reaction Hf(N(CH3)2)2(NH2)* → Hf(N(CH3)2)2* + NH2* on Hf/N-terminated HfN(100) | harmonic transition-state theory on optB88-vdW//rev-vdW-DF2 (remark: the same calculation in rev-vdW-DF2 missed its lab check on barriers; the program warned about an electronic state) | log10 of the forward rate coefficient in s⁻¹ at 200 °C 5.5 | log10 of the forward rate coefficient in s⁻¹ at 300 °C 6.9 | log10 of the forward rate coefficient in s⁻¹ at 400 °C 7.9 | log10 of the reverse reaction rate per site in s⁻¹ at unit coverages and 300 °C 8.9
α-cristobalite SiO₂(101) surface with 4.9 single silanol groups per nm², C atom (in C10H12HfLaO3; bonded to H, 2 C and La; one of 10 alike) of the adsorbed product of the step Hf-O-H* + LaCp3 → Hf-O-La(C5H5)2* + CpH (earlier: HfCl4 binds at O-H and loses Cl as HCl, then H2O replaces the grafted group's Cl with OH, releasing HCl (three times)), adsorption density 0.61 nm⁻² | r2SCAN on r2SCAN+rVV10 geometries (remark: the product may have lower forms; less sure, as electrons probably drifted into a level that the hole pulls down) | Bader charge on core-ionised C, counting the hole's positive charge -1.28 e | number of electrons gained by the adsorbate on core-hole formation from Bader analysis, which overestimates the charge transfer 0.07
rutile-phase TiO₂ with 1 substitutional Si on the Ti sublattice per 8-formula-unit supercell, P1̄ film in (101) orientation, in-plane lattice locked to IrO₂, ideal rutile coordinate system, one domain, fixed cell at 0 K | PBEsol (remark: the same calculation in r2SCAN+rVV10 missed its lab check; undoped rutile TiO2 comes out much too soft) | out-of-plane εr between E = −1 and +1 MV/cm 129 | out-of-plane induced polarization at 1 MV/cm 11.32 μC/cm² | energy density ∫E dP on charging to 1 MV/cm along the surface normal 5.37 J/cm³
gas-phase ion-pair formation e⁻ + Pt(cod) → Pt⁻ + cod⁺ + e⁻, cod: 1,5-cyclooctadiene | ωB97M-V//ωB97X-D3(BJ) (remark: not checked against measurements) | thermodynamic threshold energy at 0 K 9.03 eV
MoOBr adsorbed on Si-terminated tetragonal MoSi2(112) | rev-vdW-DF2 | minimum adsorbate–surface Mo–Si distance 2.51 Å | shortest adsorbate-surface Mo-Mo bond length 3.19 Å | minimum adsorbate–surface O–Si distance 1.67 Å | intra-adsorbate Mo–Br bond length 2.46 Å | intra-adsorbate Mo–O bond length 1.96 Å
the gas-phase dissociative ionization e⁻ + AlMe2(OCH2CF3) → AlMe2 + OCH2CF3⁺ (rearranged) + 2 e⁻ | PBE0-D3(BJ)//ωB97X-D3(BJ) (remark: not checked against measurements) | thermodynamic threshold energy at 0 K 12.85 eV
dititanium nitride (P4₂/mnm), Hᵢ migration, highest saddle point along the three-dimensional migration path, H adjacent to 4 Ti and 2 N | r²SCAN | d_min(H-Ti) 1.73 Å | d_min(H-N) 2.08 Å | H offset from the nearest ideal Ti position 1.71 Å | H jump distance 1.95 Å
unsupported 6-cation-layer Hf₀.₅Zr₀.₅O₂ (101) slab cleaved from the tetragonal P42/nmc phase, indexed on a 3.6 × 3.6 × 5.2 Å cell, Hf and Zr in alternate planes, bare, doped with 2 Y for Hf and 1 O vacancy per 45 Å² cell, dopants in the middle layers | one-shot HSE06 on r2SCAN+rVV10 orbitals and geometries (remark: not checked against measurements; the doped film is only metastable; the k-mesh can miss a band edge) | depth of the valence band maximum below the higher of the two surface vacuum levels 7.89 eV | ionisation potential referenced to the lower of the two faces' vacuum levels 7.41 eV | EA (higher-vacuum-level surface) 2.55 eV | EA (lower-vacuum-level face) 2.07 eV | calculated Eg (counting any surface states) 5.34 eV
polar orthorhombic (Pca21) HfO2 with In on 12.5% of the cation sites and Nb on 12.5% of the cation sites, stress-free, one quasi-random Hf24In4Nb4O64 cell, uniform polarization reversal with the polar and spacer layers swapping roles | LDA (remark: not checked against measurements) | polarisation switching barrier 94.1 meV per formula unit | E_reversed − E_initial (dopants fixed in place) 0.4 meV per formula unit | Psp (half the switching charge along c) 56.8 μC/cm²
FeSi-type ruthenium monosilicide (P2₁3), H_Si | r²SCAN | Bader charge of the H atom in charge state -2 -0.16 e | Bader charge of the H atom in charge state -3 -0.16 e
gas-phase dissociation c-C5HF7 → C5F7 (SMILES FC1=[C]C(F)(F)C(F)(F)C1(F)F) + H, parent molecule: 1,3,3,4,4,5,5-heptafluorocyclopentene | PBE0-D3(BJ)//ωB97X-D3(BJ) (remark: not checked against measurements) | bond cleavage energy at 0 K 4.94 eV
thermal ALD of TiAl on Al-terminated γ-TiAl(110) from Ti(CH3CH(CH3)O)4, then AlH(CH3)2, doses: 10 Pa for 2 s then 100 Pa for 10 s, with 5 s purges | a mean-field microkinetic model on optB88-vdW//rev-vdW-DF2 (worse than guessing on published processes) (remark: this model missed its lab check; the model has no sink for the precursor's carbon, so any that stays limits growth; saturation is unsure, as dense layers rebuild the surface; no growth of TiAl, with solid TiC favoured; that may be false, as this functional puts deposition too far uphill) | net growth per cycle (GPC) of Al at 100 °C 0.00 atoms/nm² | net growth per cycle (GPC) of Ti at 100 °C 0.00 atoms/nm²
thermal ALD of Al3Ta on Al-terminated Al3Ta(110) from TaBr5, then Al(CH3)3, then H2, doses: 10 Pa for 2 s then 100 Pa for 10 s then 100 Pa for 10 s, with 5 s purges | a mean-field microkinetic model on r2SCAN+rVV10//rev-vdW-DF2 (worse than guessing on published processes) (remark: this model missed its lab check; saturation is unsure, as dense layers rebuild the surface; no growth of Al3Ta, with solid C favoured; that may be false, as this functional puts deposition too far uphill; the amount may depend on the film's assumed reach; the co-reactant alone keeps depositing its own metal) | net growth per cycle (GPC) of Al at 300 °C 0.00 atoms/nm² | net growth per cycle (GPC) of Ta at 300 °C 0.00 atoms/nm²
substrate-free HfO₂ film 5 cation layers thick, cut parallel to the (111) plane of the cubic Fm-3m crystal, in-plane lattice relaxed, with areas as cut, bare, held to its symmetry | LDA on r2SCAN+rVV10 geometries (remark: not checked against measurements; keeps its phase only while its symmetry is held) | E_surf (mean of both faces) 1.08 J m-2 | ΔE_tot w.r.t. the bulk P21/c phase 462.6 meV per cation | magnitude of the vacuum-level step across the film 0.00 eV
HF₂⁻-induced splitting of Si(OSiH₃)(OH)F-OSiH₃ (SiO₂ model cluster) at its Si–O bond under aqueous conditions, plus 3 explicit H2O, etchant conc. 1 M, proceeding associatively | ωB97M-V/C-PCM//B3LYP-D4 (remark: this method missed its lab check; the change with temperature is unreliable) | log₁₀(k_TST/s⁻¹) per bond (80 °C, [etchant] = 1 M) 4.7
the aqueous cleavage of the Si-O bond of Si(OSiH3)3-OH (a cluster model of SiO2) by H2SO4, 3 further explicit waters, etchant at 1 mol/L, its parts already together, associative path | r2SCAN-D4/SMD//B3LYP-D4 (remark: this method missed its lab check; the change with temperature is unreliable) | base-10 logarithm of the per-bond Eyring rate in s⁻¹ at 80 °C and a pre-associated etchant concentration of 1 mol L⁻¹ -0.3 | base-10 logarithm of the per-bond Eyring rate in s⁻¹ at 160 °C and a pre-associated etchant concentration of 1 mol L⁻¹ 0.2
gas-phase proton-transfer reaction ScBr₃ + HCOOH → Sc(HCOO)Br₂ + HBr | ωB97M-V//ωB97X-D3(BJ) | Eckart tunnelling correction κ for the highest-energy TS at 100 °C 1 | Eckart tunnelling correction κ for the highest-energy TS at 200 °C 1 | Eckart tunnelling correction κ for the highest-energy TS at 300 °C 1 | Eckart tunnelling correction κ for the highest-energy TS at 400 °C 1
O at the Σ9 symmetric tilt grain boundary with [11̄0] tilt axis and (114) habit plane in fcc Rh, 1.23 nm² per solute atom | PBEsol (remark: the same calculation in r2SCAN missed its lab check) | segregation energy from interstitial solution in bulk rhodium to the energetically most favourable site (negative if bound) -1.30 eV
hydrolytic cleavage of the indium–nitrogen bond of the InN model compound In(OH)₂(H₂O)-NHIn(OH)₂(H₂O) by H2O in an aqueous medium, extra explicit H2O: 3, medium: pure water, reaction: hydrolysis | ωB97M-V/C-PCM//B3LYP-D4 (remark: this method missed its lab check; the metal has fewer neighbors than in many solids, so may react far more easily than its film; the metal may hold too few waters; ωB97M-V's barriers on metals are below measured ones; forms with a further bridge, which can be much lower, were left out) | Gibbs free energy barrier at 25 °C (largest rise from the reactants or any preceding minimum) 64.7 kJ/mol | log10 of the per-bond transition state theory rate in s⁻¹ at 25 °C in pure H2O 1.5
Ge–Si bond-breaking step for Ge(OSiH₃)(SiH₃)₂-SiH₃ + HF₂⁻ in aqueous solution (cluster model of the SiGe underlying the native oxide), plus 3 explicit H2O, etchant conc. 1 M, proceeding associatively | PBE0-D3(BJ)/SMD//B3LYP-D4 (remark: this method missed its lab check; the change with temperature is unreliable; ωB97M-V's barriers for Ge and SiGe are far above those from measured etch rates) | log₁₀(k_TST/s⁻¹) per bond (80 °C, [etchant] = 1 M) -11.5
an O vacancy with added 2 H near the interface of amorphous SiO2 on amorphous InGaZnO4 (model 2), 6.6 Å into the amorphous InGaZnO4 from interface 1 | r²SCAN (remark: one site in one model; shallow levels aren't counted; the passivant doesn't stay bonded at the defect; includes a wider rearrangement of the stack) | most stable charge state over the full EF range of the a-InGaZnO₄ bandgap 4 e
TiN (Fm-3m), (375) surface, unreconstructed, vicinal to N-ended (111), second lowest-energy edge termination in PBEsol at midway chemical potentials, whose least coordinated atom is N with 2 neighbours, stoichiometric | r2SCAN+rVV10 on rescaled PBEsol geometries (remark: not checked against measurements; a single point with large forces left, so relaxing it would change the energy; may include a rearrangement that the flat terrace's cell can't make) | E_surf (chemical potentials midway between the pure elements' limits) 3.79 J m-2
a-InGaZnO₄ (low density, 4.75 g/cc), In atom (neighbours O at 1.99, 2.06, 2.14, 2.14 and 2.51 Å; nearest metal In at 3.13 Å; 2.62 Å from the defect) at interstitial H (charge 0; as H on metal; nearest metals Zn at 1.7 Å, In at 2.6 Å, In at 2.8 Å, In at 3.0 Å and Ga at 3.2 Å) | r²SCAN (remark: a learned potential made the glass; the structure isn't a minimum in HSE06; this form is never the stable one in HSE06) | s-like net spin within the atom's PAW radius -0.004 electrons | α minus β p-electron population in the atom's PAW sphere -0.003 electrons | d-projected spin population within the atomic PAW sphere 0.002 electrons
SiF(CH₃)₂* → Si(CH₃)₂* + F* on Ru(0001) | optB88-vdW//rev-vdW-DF2 (remark: the same calculation in rev-vdW-DF2 missed its lab check) | transition-state energy relative to the adsorbed reactant 0.90 eV
oxygen vacancy with 2 incorporated hydrogen atoms near the interface of amorphous HfO₂ on amorphous In₂O₃, distance from interface 1 into the amorphous In₂O₃: 2.4 Å | r²SCAN (remark: one site in one model; a lower structure may be missing; not checked against measurements) | binding energy of 2 H relative to free atoms (positive = bound), in charge state +2 before and after 5.20 eV
Cu₃Al (Pmmn), stoichiometric, a < b | r2SCAN + transition-state theory with r2SCAN vibrations (remark: this method missed its lab check on diffusion in compounds; leaves out a mechanism that could be faster; a lower path may exist) | -d ln D/d(1/kBT) at 300 °C, D being the net-transport (not tracer) diffusivity of Cu along b 1.89 eV | base-10 logarithm of the net-transport diffusion coefficient of copper along [010], as distinct from its tracer value, in cm²/s at 100 °C -26.8 | base-10 logarithm of the net-transport diffusion coefficient of copper along [010], as distinct from its tracer value, in cm²/s at 300 °C -17.9 | base-10 logarithm of the net-transport diffusion coefficient of copper along [010], as distinct from its tracer value, in cm²/s at 400 °C -15.4 | D0 of Cu for net transport (not tracer), ∥ b 0.06 cm²/s | activation volume for net-transport (non-tracer) diffusion of Cu along the b axis 0.84 atomic volumes
carbon (Fd3̄m), ordered alloy formed by replacing 1 out of every 16 C atoms with Sn, charge-neutral C₁₅Sn cell with F4̄3m symmetry, under [111] uniaxial tensile stress, remaining stresses zero | r²SCAN | strain energy at 1% tensile strain 1.2 meV per atom | strain energy at 2.5% tensile strain 6.8 meV per atom | strain energy at 3.8% tensile strain 14.0 meV per atom | strain energy at 4.4% tensile strain 18.1 meV per atom | strain energy at 5% tensile strain 22.4 meV per atom | strain energy at 5.6% tensile strain 26.7 meV per atom
lone W atom on a free-standing 1H-MoS₂ sheet, one layer thick, with Nb substituting for one Mo | RPBE on r2SCAN+rVV10 geometries (remark: the same calculation in r2SCAN+rVV10 missed its lab check; a lower state that displaces an atom of the sheet isn't counted) | maximum binding energy over all sites, relative to the free atom (positive = bound) 3.48 eV | lowest-energy-site energy with respect to an adatom on the pristine monolayer -2.17 eV
gas-phase reaction SiF2(CH3)2 → C2H6 + SiF2 | rev-vdW-DF2//PBE0-D3(BJ) (remark: not checked against measurements) | 298 K enthalpy of reaction 188.1 kJ/mol
the reaction Hf(Cp)* + H* → Hf* + CpH* on Si-terminated HfSi(210) (axes b < c < a) | optB88-vdW//rev-vdW-DF2 (remark: the same calculation in rev-vdW-DF2 missed its lab check; only an estimate, as no saddle converged) | energy barrier measured from the isolated adsorbed reactants 2.82 eV
SiO₂ on (001) silicon (model 2), interstitial H (charge -1; at the interface; nearest its centre are H at 0.0 Å, Si at 1.5 Å and O at 2.3 Å) in a stack | PBEsol on HSE06 geometries (remark: atoms' shifts narrowly missed their lab check; one small model of the interface) | defect-induced initial-state Si 2p CLS of a single atom at 3.7 Å from the centre of the defect -0.37 eV | defect-induced initial-state Si 2p CLS of a single atom at 3.8 Å from the centre of the defect -0.29 eV | defect-induced initial-state O 1s CLS of a single atom at 3.9 Å from the centre of the defect -0.23 eV | defect-induced initial-state Si 2p CLS of a single atom at 3.9 Å from the centre of the defect -0.26 eV
reaction 1/2 [IrCl3]2(g) + 1/2 (CH3)2NNH2(g) → Ir(s) + HCN(g) + 3 HCl(g) | r2SCAN+rVV10//rev-vdW-DF2 (remark: this method missed its lab check, putting depositions too far uphill) | reaction energy (electronic) -0.31 eV | reaction free energy at 200 °C with each gas at 1 bar -2.70 eV | reaction free energy at 300 °C with each gas at 1 bar -3.11 eV | reaction free energy at 400 °C with each gas at 1 bar -3.53 eV